Simulation summary

magnesium at the Σ13 (510) symmetric tilt boundary about the [001] axis in fcc copper, solute in place of Cu, solute density per area 1.02 nm⁻² by LAK + Landauer transport (remark: the same calculation in r2SCAN missed its lab check on pure metals' clean boundaries; may not be converged) => increase in resistance-area product over the clean boundary 0.004 fΩ m², AR 0.120 fΩ m², electron reflection coefficient R (mean) 11.9 %, area-normalised Landauer conductance, G/A 0.9922 ×10¹⁵ S/m²
Ru at the Σ5 (310)[001] symmetric tilt grain boundary of Ir (fcc), solute in place of Ir, solute density per area 4.28 nm⁻² by PBEsol + Landauer transport (remark: the same calculation in r2SCAN missed its lab check on pure metals' clean boundaries; may not be converged) => increase in resistance-area product over the clean boundary 0.048 fΩ m², AR 0.832 fΩ m², electron reflection coefficient R (mean) 63.1 %, area-normalised Landauer conductance, G/A 0.7586 ×10¹⁵ S/m²
P on the Si site at the (111) twin boundary in MnP-type NiSi, with 0.88 solute atoms per square nanometre by PBEsol + Landauer transport (remark: the same calculation in r2SCAN missed its lab check on pure metals' clean boundaries; may not be converged) => increase in resistance-area product over the clean boundary 0.010 fΩ m², AR 1.48 fΩ m², electron reflection coefficient R (mean) 47.8 %, area-normalised Landauer conductance, G/A 0.3240 ×10¹⁵ S/m²
Ru substituting for Al at the Σ5 (210)[001] symmetric tilt grain boundary in CsCl-type RuAl, 0.84 solute atoms per nm² by PBEsol + Landauer transport (remark: the same calculation in r2SCAN missed its lab check on pure metals' clean boundaries; what a magnetic solute adds depends strongly on the functional; the functionals differ on the solute's moment; may not be converged; its magnetic state is unsure) => increase in resistance-area product over the clean boundary 0.080 fΩ m², AR 1.78 fΩ m², electron reflection coefficient R (mean) 70.4 %, area-normalised Landauer conductance, G/A 0.3959 ×10¹⁵ S/m²
Ta-decorated Σ17 [001](530) symmetric tilt GB of bcc-Mo, solute in place of Mo, solute density per area 1.15 nm⁻² by PBEsol + Landauer transport (remark: the same calculation in r2SCAN missed its lab check on pure metals' clean boundaries; may not be converged) => increase in resistance-area product over the clean boundary 0.017 fΩ m², AR 0.828 fΩ m², electron reflection coefficient R (mean) 50.6 %, area-normalised Landauer conductance, G/A 0.6111 ×10¹⁵ S/m²
Mn substituting for Cu at the Σ5 (310)[001] symmetric tilt grain boundary in θ-CuAl2, 1.1 solute atoms per nm² by r²SCAN + Landauer transport (remark: this method missed its lab check on pure metals' clean boundaries; may include another fault beside the boundary; the solute hardly binds there; the solute's site lies off the boundary plane; the functionals differ widely on the added resistance; what a magnetic solute adds depends strongly on the functional; the functionals differ on the solute's moment; may not be converged) => increase in resistance-area product over the clean boundary 0.101 fΩ m², AR 0.603 fΩ m², electron reflection coefficient R (mean) 35.8 %, area-normalised Landauer conductance, G/A 0.5941 ×10¹⁵ S/m²